Simulation summary

Task: estimate the PBEsol result for Ti6NbV2Zn3 (Cmmm).
Answer: density 6.162 g/cc, ⟨dNN⟩ 2.657 Å, a 4.477 Å, b-axis length 13.45 Å, lattice constant c 6.070 Å and mean interatomic distance between vanadium and its 8 nearest neighbouring atoms 2.667 Å